Compound	Symmetry	System	Functional	Remark	Result
tetragonal Hf2RuSi2	P4/mbm	(100) facet, 12.5 Å film	r2SCAN+SOC	doubtful: it includes the strain energy of another functional's geometry	surface formation energy 2.5 J/m2
TaW4Al6	Amm2	-	PET-OMAD-S (machine-learned potential)	-	V/N 15 Å^3/atom
rhombohedral Rh3SnSr2	R-3m	point defect Pb_Sn, 1 in 4	r2SCAN+SOC	-	DOS near EF (about ±0.4 eV) 0.601 states/eV per atom
Pt2Si3Ta	-	(010)-oriented film, about 9 Å thick (on the ordered crystal's own axes), with Hf for the outermost Ta	mBEEF	-	theoretical bandgap energy 0.0 eV
trigonal Au3C6KN6Ni	P312	point defect H_i^0, 34-atom cell	DFT-r2SCAN	-	maximum displacement of a host atom from its unrelaxed position 1.067 Å
Cu2CdGeTe4	I-42m	-	DFT-HSE06	doubtful	theoretical largest eigenvalue gap in the neighborhood of the Fermi level 0.685 eV
orthorhombic B2LaMn2	Fmmm	-	BLYP	-	DOS near EF (about ±0.4 eV) 0.738 states/eV per atom; spin polarization around the Fermi energy -8.23 %; maximum local spin moment 1.613 μ_B
Fe7Si	I4/mmm	(100) surface, 5.9 Å film	DFT-HSE06	-	theoretical bandgap energy 0.0 eV
La3Pt9AlB2	P-3m1	Sr substituting for La (6-fold site), 1 in 6	DFT-r2SCAN	-	substitutional energy 0.8 eV
rhombohedral LaSbTeY	R3m	point defect V_Te^0, 28-atom cell	DFT-HSE06	-	DOS near EF (about ±0.4 eV) 0.378 states/eV per atom
tetragonal Nb3Pd2	I4/mmm	(101) facet, 8.3 Å film	DFT-r2SCAN	-	surface formation energy 2.4 J/m2
SrY3Zn4	P4/mmm	neutral Y vacancy (site 3 of 3), 32-atom cell, from the pure elements	r2SCAN+rVV10	-	formation enthalpy 2.3 eV
cubic Mo5V3	Im-3m	point defect Vac_Mo^0 (next to 8 Mo), 32-atom cell	DFT-HSE06	-	DOS near EF (about ±0.4 eV) 0.601 states/eV per atom
cubic Ag4LaSn	F-43m	-	PET-MAD-S 1.6 (machine-learned potential)	-	arithmetic mean of the Voigt and Reuss shear moduli 24.01 GPa; isotropic Young's modulus in the Voigt–Reuss–Hill (VRH) scheme 65.03 GPa; elastic constant C11 95.42 GPa; elastic constant C12 63.92 GPa; elastic constant C44 31.84 GPa; VRH Poisson's ratio 0.354
ordered Mg0.5Hg0.5I	-	(11-20)-oriented film, about 8 Å thick (on the ordered crystal's own axes)	r2SCAN+D3(BJ)	-	ionization energy 5.4 eV
monoclinic GeLi2PbS2Se2	P2	-	vdW-DF3-opt1	-	theoretical bandgap energy 1.7 eV
RuAgSn4	Fmmm	Ge substituting for Sn, 1 in 16	DFT-PBEsol	-	DOS near EF (about ±0.4 eV) 0.376 states/eV per atom
monoclinic Au3CoNi2Sn6	C2/m	point defect Pd_Ni, 16.7% Pd	DFT-HSE06	-	DOS near EF (about ±0.4 eV) 0.334 states/eV per atom
trigonal Ag3In6Ni	P3m1	point defect V_In^0 (next to 2 Ag, 6 In and 3 Ni), 30-atom cell, from the pure elements	DFT-PBEsol	doubtful	formation enthalpy 0.1 eV
orthorhombic ordered FeGa0.25Al0.75	Pmmm	-	DFT-PBEsol	-	bulk modulus 191 GPa
triclinic Au3Sn2Sr	P-1	point defect V_Sn^0 (7-fold site), 24-atom cell, from the pure elements	DFT-HSE06	doubtful: it includes the strain energy of another functional's geometry	formation enthalpy 1.1 eV
cubic BaFeO3	Pm-3m	point defect Ge_Fe, 1 in 7	DFT-HSE06	doubtful: it includes the strain energy of another functional's geometry	substitutional energy -1.3 eV
Cs2MgPbAs2	P-4m2	-	DFT-PBEsol	-	DOS near EF (about ±0.4 eV) 0.217 states/eV per atom
rhombohedral CdMg3S6Zn2	R3m	point defect O_S (site 5 of 6), 1 in 18	DFT-r2SCAN	-	a 3.933 Å; c-axis length 57.74 Å; doped-site bond distance d_avg, averaged over the 4 nearest neighbours 2.156 Å; per-atom volume change ΔV/V0 -2.591 %